Al4Se3S3 in Cm, +1% uniaxial strain along [001], other dimensions held | PET-OMAD-S+D3(BJ) (machine-learned potential) | lowest zone-center optical phonon frequency (negative if imaginary): 45.62 cm⁻¹